Computed values

| Formula | Symmetry | Method | Result |
|---|---|---|---|
| AcLi₃P₂ | P3̄m1 | r2SCAN | m* of holes parallel to the (001) plane 0.74 m_e; effective mass of holes in the c direction 0.37 m_e |
| Bi₄GeSTe₆ | P3̄m1 | r2SCAN+rVV10 | m* of holes parallel to the (001) plane 0.24 m_e; effective mass of holes in the c direction 0.91 m_e |
| CdGeP₂Rb | P1̄ | r2SCAN+rVV10 | hole eff. mass (17° from ab-plane normal) 0.47 m_e; hole effective mass at 12° from the b axis 1.3 m_e; m_h at 2° to the (100) plane normal 19 m_e |
| Fe₃Li₂O₈V | R3̄m | r2SCAN+U | m* of holes parallel to the (001) plane 1.5 m_e; effective mass of holes in the c direction 2.8 m_e |
| KLaP₂S₆ | P2₁/c | r2SCAN | hole effective mass at 2° from the c axis 2.6 m_e; b-axis hole effective mass 4.1 m_e; m_h at 2° to the (100) plane normal 8.1 m_e |
| MgTe₂Zn | I4̄2d | r2SCAN+rVV10 | m* of holes parallel to the (001) plane 0.70 m_e; effective mass of holes in the c direction 0.68 m_e |
| C₄H₃CuI₂N₂ | P2₁/c | r2SCAN+rVV10 | m_h* normal to the bc plane 2.7 m_e; b-axis hole effective mass 5.2 m_e; effective mass of holes in the c direction 15 m_e |
| Tl2OsBr4Cl2 | C2/m | r2SCAN+rVV10 | b-axis hole effective mass 3.2 m_e; m_h at 9° to [100] 3.5 m_e; hole eff. mass (9° from ab-plane normal) 5.3 m_e |
| Ba₆Br₃HSi₂ | C2/m | r2SCAN+rVV10 | m_h at 5° to [100] 0.88 m_e; b-axis hole effective mass 1.0 m_e; hole eff. mass (5° from ab-plane normal) 11 m_e |
| Sr3Ga10TiO20 | C2/m | r2SCAN | b-axis hole effective mass 1.7 m_e; hole eff. mass (31° from ab-plane normal) 22 m_e; hole effective mass m_h* at 15° to the [101̄] axis 42 m_e |
| Cl₆CoSc | C2 | r2SCAN+U+rVV10 | hole effective mass m_h* at 3° to the [101] axis 1.6 m_e; b-axis hole effective mass 3.4 m_e; hole effective mass m_h* at 4° to the [101̄] axis 20 m_e |
| C₆H₃F₃ | C2/c | r2SCAN+rVV10 | effective mass of holes in the c direction 2.5 m_e; m_h* normal to the bc plane 34 m_e; b-axis hole effective mass 37 m_e |
| BaCl₈Na₂Pu | P2/m | r2SCAN+rVV10 | effective mass of holes in the c direction 0.47 m_e; m_h* normal to the bc plane 6.1 m_e; b-axis hole effective mass 47 m_e |
| Cl₃H₉N₃Sc | P1̄ | r2SCAN+rVV10 | hole effective mass m_h* at 17° to the [011̄] axis 2.7 m_e; hole effective mass m_h* at 6° to the [11̄1̄] axis 8.7 m_e; hole effective mass m_h* at 27° to the [110] axis 25 m_e |
| C₈H₄F₃NO₃ | Pnma | r2SCAN+rVV10 | b-axis hole effective mass 6.0 m_e; hole eff. mass (a direction) 9.9 m_e; effective mass of holes in the c direction 24 m_e |
| Cu2CoSeO6 | P-1 | r2SCAN+U | m_h at 18° to the (100) plane normal 5.6 m_e; hole effective mass at 17° from the b axis 9.0 m_e; hole eff. mass (4° from ab-plane normal) 36 m_e |